Formula & System & Theory & Remark & Result \\
\hline
gas-phase reaction ZnMe(GeH3) → ZnMe + GeH3 & - & r2SCAN-D4//PBE0-D3(BJ) & - & BDE at 298 K 270.5 kJ mol⁻¹ \\
gas-phase reaction HfCp(OtBu)3 → HfCp(OtBu)2 + OtBu & - & r2SCAN-D4//PBE0-D3(BJ) & not checked against measurements & BDE at 298 K 452.5 kJ mol⁻¹ \\
the gas-phase reaction TaCl4(O2CH) → TaCl4 + O2CH & - & ωB97M-V//PBE0-D3(BJ) & not checked against measurements & BDE at 298 K 401.5 kJ mol⁻¹; Gibbs free energy of reaction at 298 K and 1 bar 344 kJ mol⁻¹; Gibbs free energy of reaction at 500 K and 1 bar 304 kJ mol⁻¹; Gibbs free energy of reaction at 700 K and 1 bar 266 kJ mol⁻¹ \\
the gas-phase reaction Si(CF3)Cl3 → Si(CF3)Cl2 + Cl & - & CCSD(T)//PBE0-D3(BJ) & - & BDE at 298 K 458.7 kJ mol⁻¹ \\
gas-phase reaction Co(CO)2(NO)(NCMe) → Co(CO)(NO)(NCMe) + CO & NCMe: acetonitrile & PBE0-D3(BJ) & this method missed its lab check; the functionals disagree widely & BDE at 298 K 125.2 kJ mol⁻¹; ΔrS(298 K, 1 bar) 166 J/(mol K) \\
gas-phase reaction SeCl(SMe) → SeCl + SMe & - & ωB97M-V//PBE0-D3(BJ) & not checked against measurements & BDE at 298 K 232.8 kJ mol⁻¹; Gibbs free energy of reaction at 298 K and 1 bar 191 kJ mol⁻¹; Gibbs free energy of reaction at 500 K and 1 bar 161 kJ mol⁻¹; Gibbs free energy of reaction at 700 K and 1 bar 132 kJ mol⁻¹ \\
gas-phase reaction Co(CO)4 → Co(CO)3 + CO & - & PBE0-D3(BJ) & this method missed its lab check & BDE at 298 K 124.0 kJ mol⁻¹; ΔrS(298 K, 1 bar) 149 J/(mol K) \\
the gas-phase reaction PCl3 → PCl2 + Cl & - & r2SCAN-D4//PBE0-D3(BJ) & - & BDE at 298 K 315.9 kJ mol⁻¹ \\
the gas-phase reaction Pt(CO)3(NH3) → Pt(CO)3 + NH3 & - & ωB97M(2)//PBE0-D3(BJ) & not checked against measurements & BDE at 298 K 20.7 kJ mol⁻¹ \\
gas-phase reaction PdCl2(PMe3)2 → PdCl(PMe3)2 + Cl & - & CCSD(T)//PBE0-D3(BJ) & not checked against measurements & BDE at 298 K 360.9 kJ mol⁻¹ \\
gas-phase reaction AuMe(PF3) → AuMe + PF3 & - & CCSD(T)//PBE0-D3(BJ) & - & BDE at 298 K 135.2 kJ mol⁻¹ \\
gas-phase reaction BH2I → BHI + H & - & r2SCAN-D4//PBE0-D3(BJ) & not checked against measurements & BDE at 298 K 411.6 kJ mol⁻¹ \\
the gas-phase reaction Si2Cl6 → SiCl3 + SiCl3 & - & CCSD(T)//PBE0-D3(BJ) & - & BDE at 298 K 323.8 kJ mol⁻¹ \\
gas-phase reaction Cu(iPr-fmd)2 → Cu(iPr-fmd) + iPr-fmd & iPr-fmd: N,N'-diisopropylformamidinato & r2SCAN-D4//PBE0-D3(BJ) & not checked against measurements & BDE at 298 K 282.0 kJ mol⁻¹ \\
the gas-phase reaction Ta(NEt)(OH)3 → Ta(NEt)(OH)2 + OH & - & ωB97M(2)//PBE0-D3(BJ) & not checked against measurements & BDE at 298 K 522.3 kJ mol⁻¹ \\
gas-phase reaction InMe(NMe2)2 → In(NMe2)2 + Me & - & r2SCAN-D4//PBE0-D3(BJ) & not checked against measurements & BDE at 298 K 216.8 kJ mol⁻¹ \\
the gas-phase reaction CdF → Cd + F & - & ωB97M(2)//PBE0-D3(BJ) & - & BDE at 298 K 247.5 kJ mol⁻¹ \\
gas-phase reaction Zn(acac)2(NCMe) → Zn(acac)2 + MeCN & NCMe: acetonitrile, acac: acetylacetonato & ωB97M-V//PBE0-D3(BJ) & not checked against measurements; a ligand is only loosely held & BDE at 298 K 21.9 kJ mol⁻¹; Gibbs free energy of reaction at 298 K and 1 bar -15 kJ mol⁻¹; Gibbs free energy of reaction at 500 K and 1 bar -43 kJ mol⁻¹; Gibbs free energy of reaction at 700 K and 1 bar -71 kJ mol⁻¹ \\
gas-phase reaction B(CF3)3 → B(CF3)2 + CF3 & - & ωB97M-V//PBE0-D3(BJ) & not checked against measurements & BDE at 298 K 431.7 kJ mol⁻¹; Gibbs free energy of reaction at 298 K and 1 bar 373 kJ mol⁻¹; Gibbs free energy of reaction at 500 K and 1 bar 332 kJ mol⁻¹; Gibbs free energy of reaction at 700 K and 1 bar 292 kJ mol⁻¹ \\
the gas-phase reaction NbCl4(OSiMe3) → NbCl4 + OSiMe3 & - & ωB97M-V//PBE0-D3(BJ) & not checked against measurements & BDE at 298 K 382.4 kJ mol⁻¹; Gibbs free energy of reaction at 298 K and 1 bar 327 kJ mol⁻¹; Gibbs free energy of reaction at 500 K and 1 bar 287 kJ mol⁻¹; Gibbs free energy of reaction at 700 K and 1 bar 248 kJ mol⁻¹ \\
gas-phase reaction Mg(acac)2(AsH3) → Mg(acac)2 + AsH3 & acac: acetylacetonato & r2SCAN-D4//PBE0-D3(BJ) & not checked against measurements; a ligand is only loosely held & BDE at 298 K 10.3 kJ mol⁻¹ \\
gas-phase reaction MnCp(C2H4)(CO)2 → MnCp(C2H4)(CO) + CO & - & ωB97M-V//PBE0-D3(BJ) & this method missed its lab check; unsure, as CCSD(T) disagrees & BDE at 298 K 129.0 kJ mol⁻¹; Gibbs free energy of reaction at 298 K and 1 bar 75 kJ mol⁻¹; Gibbs free energy of reaction at 500 K and 1 bar 38 kJ mol⁻¹; Gibbs free energy of reaction at 700 K and 1 bar 2 kJ mol⁻¹ \\
gas-phase reaction ZrEtCl3 → ZrEtCl2 + Cl & - & r2SCAN-D4//PBE0-D3(BJ) & not checked against measurements & BDE at 298 K 492.6 kJ mol⁻¹ \\
gas-phase reaction SiH3(OH) → SiH2(OH) + H & - & ωB97M-V//PBE0-D3(BJ) & - & BDE at 298 K 389.4 kJ mol⁻¹; Gibbs free energy of reaction at 298 K and 1 bar 353 kJ mol⁻¹; Gibbs free energy of reaction at 500 K and 1 bar 328 kJ mol⁻¹; Gibbs free energy of reaction at 700 K and 1 bar 302 kJ mol⁻¹ \\